Simulation summary

With r²SCAN+rVV10, we obtain for a loss peak (mostly the antisymmetric Si-O stretch of O bonded to two Si) in the infrared difference spectrum (after less before, reacting groups only, field normal to the surface, 20 cm-1 line width) of the step O-SiMe3* + Al2Me6 → O-Al2Me5* + SiMe4 (earlier: SiMe3(NMe2) binds at O-H and loses NMe2 as HNMe2) on α-cristobalite SiO₂(101) slab bearing 4.9 single silanols (≡Si-OH) per square nanometer of surface (simulation cell of 1.6 nm²) (remark: not checked against measurements; the product may have lower forms) an equivalent single-line IR intensity of the bleach (peak-height basis, per cell) of 270 km/mol.